First-principles data

Q: What does harmonic transition-state theory on RPBE//rev-vdW-DF2 give for the reaction Ti(CH3)2Cp2* → Ti(CH3)Cp2* + CH3* on Al-terminated Al3Ti(110) (remark: it probably has a faster way to split; an earlier saddle may be higher; the reactant is unbound in this method, so this means little)?
A: The log10(k1/s⁻¹), forward step, T = 200 °C is 11.4, the log10(k1/s⁻¹), forward step, T = 300 °C is 11.8 and the log10(k1/s⁻¹), forward step, T = 400 °C is 12.0.

Task: estimate the harmonic transition-state theory on optB88-vdW//rev-vdW-DF2 result for the reaction of adsorbed RuF with adsorbed H to give adsorbed Ru and adsorbed HF on the (0001) surface of ruthenium (remark: the same calculation in rev-vdW-DF2 missed its lab check on barriers; the saddle is only one stage's, and another may be higher; DFT didn't follow the whole path).
Answer: log10 of the site-normalized forward rate constant in s⁻¹ at unit coverages, 200 °C -2.9, log10 of the site-normalized forward rate constant in s⁻¹ at unit coverages, 300 °C 0.0, log10 of the site-normalized forward rate constant in s⁻¹ at unit coverages, 400 °C 2.1 and log10 of the site-normalized backward rate constant in s⁻¹ at unit coverages, 300 °C 12.3

Task: estimate the harmonic transition-state theory on RPBE//rev-vdW-DF2 result for the surface reaction SiCl2OC(CH3)(CHC(CH3)(O))(ads) → acac(ads) + SiCl2(ads) on NiSi2(111) with Si termination (acac: acetylacetonate).
Answer: log10(k1/s⁻¹), forward step, T = 200 °C 0.9, log10(k1/s⁻¹), forward step, T = 300 °C 3.3, log10(k1/s⁻¹), forward step, T = 400 °C 5.0 and log10 of the site-normalized backward rate constant in s⁻¹ at unit coverages, 300 °C 5.6

Task: estimate the harmonic transition-state theory on optB88-vdW//rev-vdW-DF2 result for the reaction of adsorbed AlF with adsorbed H to form adsorbed Al and adsorbed HF on Ir(111) (remark: the same calculation in rev-vdW-DF2 missed its lab check on barriers; a lower minimum lies just before the saddle; no saddle was found on the path).
Answer: log10 of the site-normalized forward rate constant in s⁻¹ at unit coverages, 200 °C -12.3, log10 of the site-normalized forward rate constant in s⁻¹ at unit coverages, 300 °C -7.5 and log10 of the site-normalized forward rate constant in s⁻¹ at unit coverages, 400 °C -4.1

Task: estimate the harmonic transition-state theory on rev-vdW-DF2 result for SiF* → F* + Si* on Si-terminated tetragonal MoSi2(112) (remark: this method missed its lab check on barriers; the surface itself rearranges).
Answer: log10(k1/s⁻¹), forward step, T = 200 °C 6.2, log10(k1/s⁻¹), forward step, T = 300 °C 7.4, log10(k1/s⁻¹), forward step, T = 400 °C 8.2 and log10 of the site-normalized backward rate constant in s⁻¹ at unit coverages, 300 °C 1.7

Task: estimate the harmonic transition-state theory on RPBE//rev-vdW-DF2 result for CH3CH2CH2C* → CH3CH2CHC* + H* on Al/Sc-terminated Al3Sc(111).
Answer: log10(k1/s⁻¹), forward step, T = 200 °C 8.3, log10(k1/s⁻¹), forward step, T = 300 °C 9.2, log10(k1/s⁻¹), forward step, T = 400 °C 9.9 and log10 of the site-normalized backward rate constant in s⁻¹ at unit coverages, 300 °C 5.5

Q: What does harmonic transition-state theory on RPBE//rev-vdW-DF2 give for CHOH* → COH* + H* on Al/Co-terminated CoAl(110) (remark: no saddle, as the path falls straight to the products)?
A: The log10(k1/s⁻¹), forward step, T = 200 °C is 13.0, the log10(k1/s⁻¹), forward step, T = 300 °C is 13.1, the log10(k1/s⁻¹), forward step, T = 400 °C is 13.1 and the log10 of the site-normalized backward rate constant in s⁻¹ at unit coverages, 300 °C is 2.9.

Task: estimate the harmonic transition-state theory on RPBE//rev-vdW-DF2 result for the cyclo[CH2CH2CHCHCH](ad) → HCp(ad) + H(ad) step on the mixed Co/Si termination of CoSi(100).
Answer: log10(k1/s⁻¹), forward step, T = 200 °C 1.9, log10(k1/s⁻¹), forward step, T = 300 °C 3.8, log10(k1/s⁻¹), forward step, T = 400 °C 5.1 and log10 of the site-normalized backward rate constant in s⁻¹ at unit coverages, 300 °C 8.1

Task: estimate the harmonic transition-state theory on rev-vdW-DF2 result for bond scission in SiClI* yielding SiI* + Cl* on Si-terminated TiSi(210) (axes chosen so that b < c < a) (remark: this method missed its lab check on barriers).
Answer: log10(k1/s⁻¹), forward step, T = 200 °C 10.8, log10(k1/s⁻¹), forward step, T = 300 °C 11.2, log10(k1/s⁻¹), forward step, T = 400 °C 11.4 and log10 of the site-normalized backward rate constant in s⁻¹ at unit coverages, 300 °C 11.3

Q: What does harmonic transition-state theory on optB88-vdW//rev-vdW-DF2 give for CH3NHCH(ads) → CH3NHC(ads) + H(ads) on the Cu(111) surface (remark: the same calculation in rev-vdW-DF2 missed its lab check on barriers)?
A: The log10(k1/s⁻¹), forward step, T = 200 °C is 5.3, the log10(k1/s⁻¹), forward step, T = 300 °C is 6.6, the log10(k1/s⁻¹), forward step, T = 400 °C is 7.5 and the log10 of the site-normalized backward rate constant in s⁻¹ at unit coverages, 300 °C is 7.2.

Q: What does harmonic transition-state theory on r2SCAN+rVV10//rev-vdW-DF2 give for MoNCl2* dissociation to MoCl2* and N* on β-Mo2N(001) (Mo/N termination) (remark: the same calculation in rev-vdW-DF2 missed its lab check on barriers; the saddle has no imaginary mode on a rigid slab; an earlier saddle may be higher)?
A: The log10(k1/s⁻¹), forward step, T = 200 °C is -0.5, the log10(k1/s⁻¹), forward step, T = 300 °C is 1.9, the log10(k1/s⁻¹), forward step, T = 400 °C is 3.6 and the log10 of the site-normalized backward rate constant in s⁻¹ at unit coverages, 300 °C is 1.5.

Q: What does harmonic transition-state theory on optB88-vdW//rev-vdW-DF2 give for scission of Si2H6* into SiH3SiH2* and H* on the (011) face of IrSi terminated by Si (axes b < a < c) (remark: the same calculation in rev-vdW-DF2 missed its lab check on barriers; it probably has a faster way to split)?
A: The log10(k1/s⁻¹), forward step, T = 200 °C is 8.5, the log10(k1/s⁻¹), forward step, T = 300 °C is 9.0, the log10(k1/s⁻¹), forward step, T = 400 °C is 9.4 and the log10 of the reactive sticking coefficient at 300 °C is -2.6.